Computed values

HSE06+SOC gives holes in PbSeO3 [P21/m] a Seebeck coefficient at 300 K (doping 1e+18 per cm³) of 590 μV/K, a Seebeck coefficient at 300 K (doping 1e+19 per cm³) of 392 μV/K, a Seebeck coefficient at 300 K (doping 1e+20 per cm³) of 199 μV/K and a Seebeck coefficient at 300 K (doping 1e+21 per cm³) of 55 μV/K.